Calculated properties

According to PBEsol, ordered Cs0.25Na0.75F (space group No. 221) has a relative permittivity ε_r (electronic contribution, averaged over directions) of 2.082, a polarization-averaged long-wavelength refractive index of 1.443 and a n_e − n_o of 0.000.